Experimentally, bulk Si (Fd-3m) has a smallest direct gap of 3.4 eV (298 K, at Γ). At the GW (G0W0@r²SCAN) level, the diamond cubic silicon (311) surface (9.8-Å-thick slab passivated with hydrogen) shows a calculated smallest direct gap of 2.611 eV.
At the r2SCAN level, the (010) surface of CdSiN2 (space group Pna21) (6.7 Å film) shows a calculated smallest direct gap of 2.136 eV.
According to HSE06, BeS2Zn (space group Pna2_1, No. 33) has a calculated smallest direct gap of 4.700 eV.
According to HISS, the In4NP3 (11-20) surface (space group P3m1, No. 156) (6.0-Å-thick slab) has a calculated smallest direct gap of 2.053 eV.
At the HISS+SOC level, the AlAs3Ga3P (11-20) surface (space group P3m1, No. 156) (4.0-Å-thick slab) shows a calculated smallest direct gap of 2.889 eV.
According to HSE06, Br4ITl5 (space group I4/mmm, No. 139) has a calculated smallest direct gap of 2.462 eV.
According to SCAN+rVV10, the CdSe5Sn4 (110) surface (space group I4/mmm, No. 139) (11.8-Å-thick slab) has a calculated smallest direct gap of 0.915 eV.
At the HISS level, a sheet of vanadium oxyphosphate (space group P4/nmm, No. 129) (number of layers: 2) shows a calculated smallest direct gap of 4.286 eV and a hole mass (harmonic mean over directions) of 1.483 m_e.